Computed values

| crystal | method | remark | result |
|---|---|---|---|
| In (101) deposited on BiInO3 (100) | r2SCAN+rVV10 | this method failed a lab check: work of separation | W_sep 0.849 J/m² |
| Zr9S2 (110) deposited on Ta2B (101) | r2SCAN+rVV10 | - | W_sep 4.33 J/m²; shortest nearest-neighbor distance across the interface 2.36 Å; Φ(Zr9S2) − Φ(Ta2B) -0.160 eV |
| monoclinic Ga2O3 (100) deposited on ZnSe (110) | r2SCAN+rVV10 | - | W_sep 0.291 J/m²; shortest nearest-neighbor distance across the interface 2.25 Å; interface dipole -0.00750 eV |
| Pbcn Mo2C(101) on Pbam PbZrO3(011) | r2SCAN+rVV10 | this method failed a lab check: work of separation | W_sep 2.50 J/m² |
| Mo (110) deposited on CdCN2 (01-12) | r2SCAN+rVV10 | this method failed a lab check: work of separation | W_sep 2.15 J/m² |
| Sr2Ta2O7 (010) deposited on InN (11-20) | r2SCAN+rVV10 | - | W_sep 0.834 J/m²; shortest nearest-neighbor distance across the interface 2.29 Å; interface dipole -0.853 eV |
| Fm-3m Cu(110) on Pm-3m NiAl(110) | r2SCAN+rVV10 | - | W_sep 3.05 J/m²; shortest nearest-neighbor distance across the interface 2.38 Å; Φ(Cu) − Φ(NiAl) -0.365 eV |
| BaPd (010) deposited on Al (111) | r2SCAN+rVV10 | - | W_sep 1.40 J/m²; shortest nearest-neighbor distance across the interface 2.43 Å; Φ(BaPd) − Φ(Al) -1.96 eV |
| Fm-3m ZrB12(100) on Pnma NdRhO3(100) | r2SCAN+rVV10 | this method failed a lab check: work of separation | W_sep 3.50 J/m² |
| Cu (100) deposited on Ru (10-11), fit 3 | r2SCAN+rVV10 | - | W_sep 4.26 J/m²; shortest nearest-neighbor distance across the interface 2.47 Å; Φ(Cu) − Φ(Ru) -0.458 eV |
| Pnma Ni2Si(101) on I4/mmm SrGa4(101) | r2SCAN+rVV10 | - | W_sep 2.93 J/m²; shortest nearest-neighbor distance across the interface 2.30 Å; Φ(Ni2Si) − Φ(SrGa4) 0.756 eV |
| FeAl3Si2 (100) deposited on bcc W (110) | r2SCAN+rVV10 | - | W_sep 3.95 J/m²; shortest nearest-neighbor distance across the interface 2.42 Å; Φ(FeAl3Si2) − Φ(W) -0.352 eV |
| Ag (100) deposited on BaS (100) | r2SCAN+rVV10 | this method failed a lab check: work of separation | W_sep 0.696 J/m² |
| NbRu (110) deposited on Cu2GeSe3 (010) | r2SCAN+rVV10 | this method failed a lab check: work of separation | W_sep 2.88 J/m² |
| Li (110) deposited on Fe3Si (111), fit 2 | r2SCAN+rVV10 | - | W_sep 2.34 J/m²; shortest nearest-neighbor distance across the interface 2.47 Å; Φ(Li) − Φ(Fe3Si) -1.60 eV |
| Ta2AlC (0001) deposited on bcc W (110) | r2SCAN+rVV10 | - | W_sep 5.91 J/m²; shortest nearest-neighbor distance across the interface 2.64 Å; Φ(Ta2AlC) − Φ(W) 0.0995 eV |
| Si3Ge (112) [diamond structure (110)] deposited on TmNiSb (110) | r2SCAN+rVV10 | - | W_sep 2.17 J/m²; shortest nearest-neighbor distance across the interface 2.27 Å; interface dipole 1.29 eV |
| Fd-3m ZnRh2O4(110) on F-43m InP(110) | r2SCAN+rVV10 | - | W_sep 2.44 J/m²; shortest nearest-neighbor distance across the interface 2.17 Å; interface dipole 0.667 eV |
| P-3m1 SiTe2(01-11) on P42/mnm TiO2(100) | r2SCAN+rVV10 | this method failed a lab check: work of separation | W_sep 0.536 J/m² |
| AlB2-type YSi2 (11-20) deposited on W2C (101) | r2SCAN+rVV10 | - | W_sep 3.54 J/m²; shortest nearest-neighbor distance across the interface 2.49 Å; Φ(YSi2) − Φ(W2C) -0.490 eV |
| La4Ti3O12 (0001) deposited on LaFeO3 (110) | r2SCAN+rVV10 | - | W_sep 1.65 J/m²; shortest nearest-neighbor distance across the interface 2.19 Å; interface dipole -0.540 eV |
| MgO (100) deposited on cubic GeTe (100) | r2SCAN+rVV10 | - | W_sep 0.422 J/m²; shortest nearest-neighbor distance across the interface 3.21 Å; interface dipole 0.123 eV |
| SrCu2O2 (100) deposited on Ta3N5 (110) | r2SCAN+rVV10 | - | W_sep 1.66 J/m²; shortest nearest-neighbor distance across the interface 1.84 Å; interface dipole -1.52 eV |
| CuSe2 (010) deposited on CuAu3 (111) | r2SCAN+rVV10 | - | W_sep 1.09 J/m²; shortest nearest-neighbor distance across the interface 2.37 Å; Φ(CuSe2) − Φ(CuAu3) -0.0207 eV |
| AgCu2PS4 (010) deposited on CuAlS2 (101), fit 2 | r2SCAN+rVV10 | - | W_sep 0.311 J/m²; shortest nearest-neighbor distance across the interface 2.22 Å; interface dipole -0.317 eV |
| TiN (100) deposited on cubic TaN (100) | r2SCAN+rVV10 | - | W_sep 3.69 J/m²; shortest nearest-neighbor distance across the interface 2.12 Å; Φ(TiN) − Φ(TaN) -0.164 eV |
| TmTl (111) deposited on Ag (111) | r2SCAN+rVV10 | - | W_sep 1.79 J/m²; shortest nearest-neighbor distance across the interface 2.75 Å; Φ(TmTl) − Φ(Ag) -0.229 eV |
| Sb2S3 (100) deposited on CoF2 (100) | r2SCAN+rVV10 | - | W_sep 0.363 J/m²; shortest nearest-neighbor distance across the interface 2.41 Å; interface dipole -1.25 eV |
| CaNb2O6 (010) deposited on rhombohedral Al2O3 (01-12) | r2SCAN+rVV10 | - | W_sep 2.21 J/m²; shortest nearest-neighbor distance across the interface 1.82 Å; interface dipole -0.376 eV |
| TbHg (100) deposited on MgGeAs2 (001) | r2SCAN+rVV10 | this method failed a lab check: work of separation | W_sep 3.20 J/m² |
| AlB2-type YSi2 (10-10) deposited on Cu3Sn (001) | r2SCAN+rVV10 | - | W_sep 1.87 J/m²; shortest nearest-neighbor distance across the interface 2.28 Å; Φ(YSi2) − Φ(Cu3Sn) -0.111 eV |
| Sr3P4 (010) deposited on GaP (110) | r2SCAN+rVV10 | - | W_sep 1.02 J/m²; shortest nearest-neighbor distance across the interface 2.41 Å; interface dipole -1.39 eV |